Calculated properties

- the reaction HCOOH* → HCO* + OH* on Ru(10-15) precovered with 1.2 dmpd per nm², 1.69 nm² cell, dmpd: 2,4-dimethylpentadienyl: r²SCAN+rVV10//rev-vdW-DF2 (remark: the same calculation in rev-vdW-DF2 missed its lab check on clean surfaces' barriers) reaction barrier measured from the adsorbed reactant 0.49 eV, reverse activation barrier from the separately adsorbed products 1.70 eV
- reaction Al(iPr-amd)I* → AlI* + iPr-amd* on Al-terminated Ni2Al3(10-11), iPr-amd: N,N'-diisopropylacetamidinate: r²SCAN+rVV10//rev-vdW-DF2 (remark: the same calculation in rev-vdW-DF2 missed its lab check) reaction barrier measured from the adsorbed reactant 1.70 eV
- reaction NiCp2* → Ni(Cp)* + (Cp)* on Ni/Si-terminated NiSi(010) (axes b < a < c): rev-vdW-DF2 (remark: this method missed its lab check; the path may rise further; only an estimate, as no saddle converged) reaction barrier measured from the adsorbed reactant 0.98 eV, apparent activation energy relative to the gas-phase reactant -1.13 eV
- reaction ScCp2Cl* → ScCp2* + Cl* on Al/Sc-terminated Al3Sc(111) precovered with 15.3 Al per nm², 2.03 nm² of surface per periodic cell: r²SCAN+rVV10//rev-vdW-DF2 (remark: the same calculation in rev-vdW-DF2 missed its lab check on clean surfaces' barriers; the surface itself rearranges; the layer rearranges into a higher form than its reference, and a lower one may exist; only an estimate, as no saddle converged) reaction barrier measured from the adsorbed reactant 0.81 eV, apparent activation energy relative to the gas-phase reactant -0.76 eV
- reaction Ni(tmeda)Cl2* → NiCl2* + tmeda* on Al/Ni-terminated NiAl(110) precovered with 7.3 CH3 per nm², 1.64 nm² cell, tmeda: tetramethylethylenediamine: rev-vdW-DF2 (remark: this method missed its lab check on clean surfaces' barriers; DFT didn't follow the whole path) reaction barrier measured from the adsorbed reactant 0.76 eV
- reaction SiHCl₃* → SiCl₃* + H* on Si-terminated Mo₃Si(110) precovered with 3.7 N(CH₃)₂ per nm², 1.35 nm² of surface per periodic cell: r²SCAN+rVV10//rev-vdW-DF2 (remark: the same calculation in rev-vdW-DF2 missed its lab check on clean surfaces' barriers; the layer rearranges into a higher form than its reference, and a lower one may exist; the search may have missed a lower arrangement of the layer) reaction barrier measured from the adsorbed reactant 0.52 eV
- surface reaction cyclo[C(CH₃)(O)CHCCHCH](ads) → cyclo[C(CH₃)(O)CHCCCH](ads) + H(ads) on Rh(100): rev-vdW-DF2 (remark: this method missed its lab check) reaction barrier measured from the adsorbed reactant 0.59 eV
- reaction MoH2Cp2* → MoHCp2* + H* on Mo(321) precovered with 1.8 (Cp) per nm², 1.67 nm² of surface per periodic cell: r²SCAN+rVV10//rev-vdW-DF2 (remark: the same calculation in rev-vdW-DF2 missed its lab check on clean surfaces' barriers; an adsorbate's ring lies on the surface, and has nearly left its metal; an adsorbed state may be short-lived; it may split as it lands) reaction barrier measured from the adsorbed reactant 0.01 eV
- scission of surface-bound Ir(CH₂CHCH₂)(CO)₃ into surface-bound Ir(CH₂CHCH₂)(CO)₂ and CO on Ir(111) predosed with O to 7.4 atoms/nm², 1.61 nm² of surface per periodic cell: r²SCAN+rVV10//rev-vdW-DF2 (remark: the same calculation in rev-vdW-DF2 missed its lab check on clean surfaces' barriers; a ligand is bound by another atom than usual; an adsorbed state may be short-lived) reaction barrier measured from the adsorbed reactant 0.07 eV
- CH₃CH(CH₃)NH* → CH₃CH(CH₃)N* + H* on Al/Cu-terminated θ-CuAl₂(101): optB88-vdW//rev-vdW-DF2 (remark: the same calculation in rev-vdW-DF2 missed its lab check) reaction barrier measured from the adsorbed reactant 1.38 eV
- elementary step IrCl(CO)₃* → IrCl(CO)₂* + CO* on IrAl(110) (Al/Ir termination) precovered with 5.9 CH₃ per nm², 1.02 nm² of surface per periodic cell: RPBE//rev-vdW-DF2 reaction barrier measured from the adsorbed reactant 0.40 eV, apparent activation energy relative to the gas-phase reactant 0.12 eV, change in transition-state energy from the clean surface, with both energies relative to the gas 1.55 eV
- Cl atom transfer from adsorbed SiCl₂N(CH₃)₂ to the Si-terminated Mo₅Si₃(110) surface, leaving SiClN(CH₃)₂*: RPBE//rev-vdW-DF2 reaction barrier measured from the adsorbed reactant 0.43 eV
- reaction SiH3CH3* → CH3* + SiH3* on Si-terminated tetragonal MoSi2(112) precovered with 6.5 CH3 per nm², 1.24 nm² of surface per periodic cell: RPBE//rev-vdW-DF2 (remark: the surface itself rearranges; the layer rearranges into a lower form than its reference; the layer has a lower arrangement that the search missed; the barrier may be far too high, as the path may not begin at the reactant's lowest pose; counts from the reactant's rearranged layer; the top may be too high, as its layer is in a higher form than the reactant's; may include a further rebuilding of the surface; the reactant is unbound in this method, so this means little) reaction barrier measured from the adsorbed reactant 3.99 eV
- N(CH₃)₂(a) → CH₃NCH₂(a) + H(a) on RuAl(110)-Al/Ru: RPBE//rev-vdW-DF2 reaction barrier measured from the adsorbed reactant 0.33 eV
- surface reaction HCO(a) → CH(a) + O(a) on the Si termination of HfSi(210) (unit cell axes b < c < a): RPBE//rev-vdW-DF2 reaction barrier measured from the adsorbed reactant 0.83 eV
- reaction Al(CH3)* → Al* + CH3* on Al-terminated Al3Ti(110) precovered with 10.7 C per nm², 1.4 nm² of surface per periodic cell: r²SCAN+rVV10//rev-vdW-DF2 (remark: the same calculation in rev-vdW-DF2 missed its lab check on clean surfaces' barriers; the surface itself rearranges; the layer has a lower arrangement that the search missed; the saddle has no imaginary mode on a rigid slab; may include a further rebuilding of the surface) reaction barrier measured from the adsorbed reactant 0.63 eV
- Si₃H₈(a) → SiH₃SiH₂(a) + SiH₃(a) on Si-terminated TaSi₂(101̄2) with 7.9 adsorbed CH₃O per nm², 1.53 nm² of surface per periodic cell: RPBE//rev-vdW-DF2 (remark: the surface itself rearranges; the layer rearranges into a lower form than its reference; an adsorbed state may be short-lived; it may split as it lands; the layer has a lower arrangement that the search missed; counts from the reactant's rearranged layer; the top may be too high, as its layer is in a higher form than the reactant's; the search may have missed a lower arrangement of the layer; may include a further rebuilding of the surface; getting through the layer probably has a higher barrier; only an estimate, as no saddle converged; the reactant is unbound in this method, so this means little) reaction barrier measured from the adsorbed reactant 2.85 eV
- Ti(CH₃)₂(ads) → Ti(CH₂)(CH₃)(ads) + H(ads) on C54-TiSi₂(131) (Si/Ti termination, a < b < c): optB88-vdW//rev-vdW-DF2 (remark: the same calculation in rev-vdW-DF2 missed its lab check; the barrier may be too low, as DFT didn't follow the whole path) reaction barrier measured from the adsorbed reactant 1.04 eV
- Co(CH₂CCH₂)(CO)* fragmentation step giving Co(CO)* + CH₂CCH₂* on an Co(0001) slab: RPBE//rev-vdW-DF2 (remark: the saddle has no imaginary mode on a rigid slab) reaction barrier measured from the adsorbed reactant 0.56 eV
- reaction Hf(N(CH3)2)2(NH2)(Cp)* → Hf(HN(CH3)2)(N(CH3)2)Cp(NH)* on Hf/N-terminated HfN(100): rev-vdW-DF2 (remark: this method missed its lab check; a much lower path may exist) reaction barrier measured from the adsorbed reactant 1.75 eV
- CH₃CCC(a) → CH₂CCC(a) + H(a) on CoSi₂(110)-Co/Si: optB88-vdW//rev-vdW-DF2 (remark: the same calculation in rev-vdW-DF2 missed its lab check) reaction barrier measured from the adsorbed reactant 0.73 eV
- the reaction CH3CHI* → CH2CHI* + H* on Cu(111): r²SCAN+rVV10//rev-vdW-DF2 (remark: the same calculation in rev-vdW-DF2 missed its lab check; only an estimate, as no saddle converged; further bonds break past the saddle) reaction barrier measured from the adsorbed reactant 1.36 eV
- H loss from AlH(CH₃)₂* to give Al(CH₃)₂* and H* on the Al-terminated (110) facet of Al₃Ta already carrying 17.2 Al adatoms per nm², 1.4 nm² of surface per periodic cell: r²SCAN+rVV10//rev-vdW-DF2 (remark: the same calculation in rev-vdW-DF2 missed its lab check on clean surfaces' barriers) reaction barrier measured from the adsorbed reactant 0.49 eV, reverse activation barrier from the separately adsorbed products 0.61 eV, apparent activation energy relative to the gas-phase reactant -0.76 eV, change in transition-state energy from the clean surface, with both energies relative to the gas 0.65 eV
- the reaction SiH4* → SiH3* + H* on Si-terminated PtSi(011) (axes b < a < c) precovered with 5.7 F per nm², 1.58 nm² cell: r²SCAN+rVV10//rev-vdW-DF2 (remark: the same calculation in rev-vdW-DF2 missed its lab check on clean surfaces' barriers; the surface itself rearranges; the layer rearranges into a lower form than its reference; it may split as it lands; the layer has a lower arrangement that the search missed; counts from the reactant's rearranged layer) reaction barrier measured from the adsorbed reactant 0.50 eV